Calculated properties

When YGeI [P3̄m1, No. 164] is calculated with r2SCAN, the compression modulus is 21 GPa. We ran r2SCAN+U on Cr3BO6 [Pnma] and found that its compression modulus is 219 GPa. We ran r2SCAN on NaN [Pnma, No. 62] and found that its compression modulus is 43 GPa. We ran r2SCAN on CuMgVO4(OH) [P212121] and found that its compression modulus is 98 GPa. When V₃Nb₃O₈ [P2₁, No. 4] is calculated with r2SCAN+U, the compression modulus is 169 GPa. We ran LDA on LiO₂ [R3̄m, No. 166] and found that its compression modulus is 72 GPa. We ran r2SCAN on Ti2GaN [P63/mmc] and found that its compression modulus is 172 GPa. When it is measured, the bulk modulus is 189 GPa (anvil cell compression). We ran PBEsol on In₆AgPt₃ [P3̄m1, No. 164] and found that its compression modulus is 113 GPa. We ran r2SCAN on NiLaP₂ [Pnma, No. 62] and found that its compression modulus is 97 GPa. When WSi₁₂P₆ [R3̄, No. 148] is calculated with r2SCAN, the compression modulus is 74 GPa. We ran r2SCAN on Zr3GeN [Cmcm] and found that its compression modulus is 166 GPa. When Be₂Pt₂Mg [P4₂/mnm, No. 136] is calculated with PBEsol, the compression modulus is 163 GPa. When Ni₅Li₁₁Ge₄O₁₇F₃ [P1̄, No. 2] is calculated with r2SCAN, the compression modulus is 138 GPa. When Mg₂CaSb₂ [P3̄m1, No. 164] is calculated with r2SCAN, the compression modulus is 43 GPa. When PdGeTe [P2₁3, No. 198] is calculated with r2SCAN+rVV10, the compression modulus is 101 GPa. We ran r2SCAN on Mg₁₄GeO₁₃ [R3̄m, No. 166] and found that its compression modulus is 152 GPa.